Within r2SCAN on HSE06 geometries, a pair made of manganese incorporated on the gallium sublattice and a nitrogen monovacancy in α-GaN (charge -1, spin 2, about C1 symmetry, nucleus: N with 4 Ga at 1.92 to 1.97 Å, 3.59 Å from the atom with the most spin, mean of 2 alike) (remark: may be spin-contaminated; in a test radical the isotropic part was over 25% off the all-electron value) is found to have an isotropic part of the nitrogen-14 hyperfine tensor of -4.97 MHz and a ¹⁴N anisotropic hyperfine constant b (A∥ = a + 2b) of -0.31 MHz.
Within PBEsol on HSE06 geometries, strontium incorporated on the aluminum sublattice in wurtzite AlN (No. 186) (charge +2, spin 3/2, about Cs symmetry, nucleus: N with 3 Al at 1.90 to 1.94 Å and 1 Sr at 2.30 Å, with the most spin, mean of 3 alike) (remark: the ground state is unsure) is found to have an isotropic part of the nitrogen-14 hyperfine tensor of 5.32 MHz, a ¹⁴N anisotropic hyperfine constant b (A∥ = a + 2b) of 8.83 MHz, a ¹⁴N quadrupole coupling constant e²qQ/h of 3.42 MHz and a Voronoi spin population of the atom of 0.570 electrons.
Within HSE06, a pair made of oxygen incorporated on the nitrogen sublattice and a nitrogen monovacancy in zincblende BN (charge +1, spin 1/2, about Cs symmetry, nucleus: N with 4 B at 1.54 to 1.56 Å, 2.54 Å from the atom with the most spin, mean of 2 alike) (remark: this charge is never the stable one) is found to have an isotropic part of the nitrogen-14 hyperfine tensor of 12.7 MHz, a ¹⁴N anisotropic hyperfine constant b (A∥ = a + 2b) of 1.98 MHz, a Voronoi spin population of the atom of 0.033 electrons, a net s-electron spin within the atom's projector augmented-wave sphere of 0.004 electrons and an integrated p spin density inside the atomic PAW sphere of 0.020 electrons.